hexagonal La₂O₃, pair made of an Al-for-La substitution and a Zr-for-La substitution, charge +1, C1 but nearly Cs symmetry, further mode above the host's phonon bands: the only one, largest on an O with 1 Zr, 3 La and 3 O as neighbours; DFT-r2SCAN; ω_harm 567 cm-1
(2×1) Si₀.₅Ge₀.₅(100) with one chlorine atom chemisorbed on each atom of the surface dimers, etch step H(g) → H (on the site's neighbour Ge), with the surface's Si-Ge parted (the first reaction of H• near the Si-Ge back bond of (*Ge)2SiCl2; once the site has reacted with 1 Cl2), near the site: one Ge that starts bonded to Si at 2.37, Si at 2.39, Si at 2.42 and Ge at 2.47 Å, 1.22 nm² cell; transition-state theory on rev-vdW-DF2//r²SCAN+rVV10 (remark: r2SCAN+rVV10 missed its lab check on barriers; another bond may react more easily; includes the strain of a crowded layer; one random arrangement of the alloy; semilocal DFT tends to lower or remove radicals' barriers; the saddle may be that of another motion); base-10 logarithm of the reaction rate in s⁻¹ per unoccupied site, starting from the gaseous reactant at 1 Torr and 25 °C 5.3; base-10 logarithm of the reaction rate in s⁻¹ per unoccupied site, starting from the gaseous reactant at 1 Torr and 250 °C 5.3; base-10 logarithm of the reaction rate in s⁻¹ per unoccupied site, starting from the gaseous reactant at 1 Torr and 600 °C 5.3
bond cleavage in Ni(CH₂CHCH₂)₂* yielding Ni(CH₂CHCH₂)(CH₂CHCH)* and H* on the Ni/Si-terminated (111) facet of NiSi decorated with Si adatoms at 2.6 nm⁻², lateral cell area: 1.16 nm²; RPBE//rev-vdW-DF2 (remark: the barrier may be too low, as DFT didn't follow the whole path; it binds differently on the clean surface); difference in gas-referenced transition-state energy between the covered and clean surfaces (covered − clean) 1.42 eV
wurtzite ZnO, Tc-for-Zn substitution, M_tot = 2 μ_B at q = +3, M_tot = 1 μ_B at q = +2; DD-r²SCAN (remark: the spin is unsure; such barriers missed their lab check, and real ones can be far lower); Marcus barrier for electron capture in charge state +3 0.14 eV; classical barrier to hole trapping by the defect in charge state +2, from configuration-coordinate curves 0.25 eV; ΔEb for h⁺ capture (Marcus), initial charge state +2 0.20 eV